{"formula": "EuZn", "sg": "Pnma", "xc": "GGA-PBEsol", "electronic DOS in a window of about ±0.4 eV centered on the Fermi energy [states/eV per atom]": 2.397, "spin polarisation of the electronic states near the Fermi level [%]": 72.47, "G_VRH [GPa]": 10.77, "Young's modulus (Voigt–Reuss–Hill average) [GPa]": 29.30, "maximum spin magnetic moment on a single atom [μ_B]": 6.857, "Poisson's ratio ν_H in the Hill approximation": 0.360}
{"formula": "Mg₅Zn", "sg": "Pmma", "xc": "SCAN", "electronic DOS in a window of about ±0.4 eV centered on the Fermi energy [states/eV per atom]": 0.350}
{"formula": "HfTa₂Rh₃Zn₆", "sg": "Cmm2", "xc": "GGA-PBEsol", "electronic DOS in a window of about ±0.4 eV centered on the Fermi energy [states/eV per atom]": 0.499}
{"formula": "TiMo₃S₆Te₂", "sg": "P3m1", "case": "-1.6% biaxial strain in the (0001) plane", "xc": "BEEF-vdW", "electronic DOS in a window of about ±0.4 eV centered on the Fermi energy [states/eV per atom]": 0.339, "strain energy per atom [meV per atom]": 7.141, "mean in-plane stress (negative in compression) [GPa]": -3.315}
{"formula": "Ni₉AuSn₂", "sg": "P4/mmm", "xc": "TM", "electronic DOS in a window of about ±0.4 eV centered on the Fermi energy [states/eV per atom]": 1.071, "spin polarisation of the electronic states near the Fermi level [%]": -34.02, "maximum spin magnetic moment on a single atom [μ_B]": 0.531}
{"formula": "Sn3MoSe2Te6", "sg": "P3m1", "xc": "rev-vdW-DF2", "electronic DOS in a window of about ±0.4 eV centered on the Fermi energy [states/eV per atom]": 0.548}
{"formula": "VSn₂Pt₂Se₁₀", "sg": "P3̄m1", "xc": "rev-vdW-DF2", "electronic DOS in a window of about ±0.4 eV centered on the Fermi energy [states/eV per atom]": 0.343, "spin polarisation of the electronic states near the Fermi level [%]": 47.02, "maximum spin magnetic moment on a single atom [μ_B]": 1.451}
{"formula": "ZrSn3S6Te2", "sg": "P3m1", "xc": "DFT-LDA", "electronic DOS in a window of about ±0.4 eV centered on the Fermi energy [states/eV per atom]": 0.232}
{"formula": "Hf₂Zr₆ON", "sg": "P4/mmm", "case": "P4/mmm order with 67% unlike pairs", "xc": "GGA-PBEsol", "electronic DOS in a window of about ±0.4 eV centered on the Fermi energy [states/eV per atom]": 0.802, "energy relative to the ordered Fm3̄m structure [meV per atom]": 2.288}
{"formula": "MnAl₂Ge", "sg": "Cmcm", "case": "spins alternating (001) planes", "xc": "r²SCAN", "electronic DOS in a window of about ±0.4 eV centered on the Fermi energy [states/eV per atom]": 0.255, "maximum spin magnetic moment on a single atom [μ_B]": 1.670, "E − E_FM (FM-initialized reference) [meV per Mn atom]": -68.22}
{"formula": "CuSn₂Zn₃O₆", "sg": "P4mm", "xc": "rev-vdW-DF2", "electronic DOS in a window of about ±0.4 eV centered on the Fermi energy [states/eV per atom]": 0.115, "spin polarisation of the electronic states near the Fermi level [%]": -6.82, "maximum spin magnetic moment on a single atom [μ_B]": 0.123}
{"formula": "ScIn₂Se₄", "sg": "Imma", "xc": "r²SCAN", "electronic DOS in a window of about ±0.4 eV centered on the Fermi energy [states/eV per atom]": 0.403}
{"formula": "Ta2Ir5RuSi4", "sg": "I4/mmm", "xc": "HSE", "electronic DOS in a window of about ±0.4 eV centered on the Fermi energy [states/eV per atom]": 0.253}
{"formula": "YMn2C2", "sg": "I4/mmm", "case": "no spin", "xc": "PBEsol+SOC", "electronic DOS in a window of about ±0.4 eV centered on the Fermi energy [states/eV per atom]": 0.892, "E − E_FM (FM-initialized reference) [meV per Mn atom]": 9.73}
{"formula": "Fe7Co5PtNi", "sg": "P4mm", "case": "at 20 GPa", "xc": "GGA-PBEsol", "electronic DOS in a window of about ±0.4 eV centered on the Fermi energy [states/eV per atom]": 0.974, "spin polarisation of the electronic states near the Fermi level [%]": -53.00, "maximum spin magnetic moment on a single atom [μ_B]": 2.653}
{"formula": "TiVMn₂S₈", "sg": "P1̄", "case": "P-1 order with 33% unlike pairs", "xc": "rVV10", "remark": "doubtful", "electronic DOS in a window of about ±0.4 eV centered on the Fermi energy [states/eV per atom]": 0.416, "spin polarisation of the electronic states near the Fermi level [%]": -38.38, "maximum spin magnetic moment on a single atom [μ_B]": 2.672, "total energy with respect to the P1̄ configuration with 67% unlike-atom pairs [meV per atom]": -9.921}
{"formula": "MgMnCoPt", "sg": "P4̄2m", "xc": "AM05", "electronic DOS in a window of about ±0.4 eV centered on the Fermi energy [states/eV per atom]": 0.969, "spin polarisation of the electronic states near the Fermi level [%]": -8.99, "maximum spin magnetic moment on a single atom [μ_B]": 3.235}
{"formula": "Ti₃VS₆Se₂", "sg": "P3m1", "case": "on the lattice of W3VS6Se2", "xc": "r²SCAN", "electronic DOS in a window of about ±0.4 eV centered on the Fermi energy [states/eV per atom]": 0.335, "spin polarisation of the electronic states near the Fermi level [%]": 3.27, "maximum spin magnetic moment on a single atom [μ_B]": 0.951}
{"formula": "Hf₂ZrTiSe₈", "sg": "C2/m", "xc": "DFT-LDA", "electronic DOS in a window of about ±0.4 eV centered on the Fermi energy [states/eV per atom]": 0.205}
{"formula": "CrWN₂", "sg": "Cm", "xc": "TM", "electronic DOS in a window of about ±0.4 eV centered on the Fermi energy [states/eV per atom]": 0.427, "maximum spin magnetic moment on a single atom [μ_B]": 2.358}
{"formula": "Zr₆FeMg₅", "sg": "Immm", "xc": "r²SCAN", "electronic DOS in a window of about ±0.4 eV centered on the Fermi energy [states/eV per atom]": 0.762}
{"formula": "Hf₄FeZn₃", "sg": "P4/mmm", "case": "spins ferromagnetic", "xc": "HSE12s", "electronic DOS in a window of about ±0.4 eV centered on the Fermi energy [states/eV per atom]": 0.477, "spin polarisation of the electronic states near the Fermi level [%]": 6.56, "maximum spin magnetic moment on a single atom [μ_B]": 3.331}
{"formula": "Ni₂W₂S₃Se₅", "sg": "P3m1", "case": "on the lattice of Sn2W2S3Se5", "xc": "r2SCAN+rVV10", "electronic DOS in a window of about ±0.4 eV centered on the Fermi energy [states/eV per atom]": 0.456}
{"formula": "Li₃CdIr₄Rh₄Al₄", "sg": "P4̄3m", "xc": "optB88-vdW", "remark": "doubtful", "electronic DOS in a window of about ±0.4 eV centered on the Fermi energy [states/eV per atom]": 0.583}
{"formula": "β-Mn-type Mo₃Al₂C", "case": "-1.5% biaxial strain in the (110) plane", "xc": "r²SCAN", "electronic DOS in a window of about ±0.4 eV centered on the Fermi energy [states/eV per atom]": 0.610, "strain energy per atom [meV per atom]": 8.004, "mean in-plane stress (negative in compression) [GPa]": -6.580}
{"formula": "MnN2Se2", "sg": "C2/m", "case": "spins up-up-down", "xc": "DFT-LDA", "electronic DOS in a window of about ±0.4 eV centered on the Fermi energy [states/eV per atom]": 0.342, "spin polarisation of the electronic states near the Fermi level [%]": -16.57, "maximum spin magnetic moment on a single atom [μ_B]": 2.615}
{"formula": "TlSe-type InGaSe₂", "case": "started as I4cm", "xc": "HSE", "electronic DOS in a window of about ±0.4 eV centered on the Fermi energy [states/eV per atom]": 0.102}
{"formula": "CrRh2Sn", "sg": "I4/mmm", "xc": "MS0", "electronic DOS in a window of about ±0.4 eV centered on the Fermi energy [states/eV per atom]": 0.341, "maximum spin magnetic moment on a single atom [μ_B]": 2.901}
{"formula": "HfTaTeSSe₂", "sg": "C2/m", "case": "+1.6% biaxial strain in the (010) plane, other dimensions held", "xc": "DFT-LDA", "electronic DOS in a window of about ±0.4 eV centered on the Fermi energy [states/eV per atom]": 0.421}
{"formula": "NbMo₂Pt₂Ga₆", "sg": "Cm", "case": "on the lattice of NbMo2Pt2Al6", "xc": "r2SCAN+SOC", "electronic DOS in a window of about ±0.4 eV centered on the Fermi energy [states/eV per atom]": 0.549}
{"formula": "RuCo₂IrRh₂Al₆", "sg": "Pmm2", "xc": "HSEsol", "electronic DOS in a window of about ±0.4 eV centered on the Fermi energy [states/eV per atom]": 0.132}
{"formula": "Zr3TiSe4", "sg": "Fdd2", "case": "-0.8% biaxial strain in the (100) plane", "xc": "GGA-PBEsol", "electronic DOS in a window of about ±0.4 eV centered on the Fermi energy [states/eV per atom]": 0.455, "strain energy per atom [meV per atom]": 1.752, "mean in-plane stress (negative in compression) [GPa]": -1.799}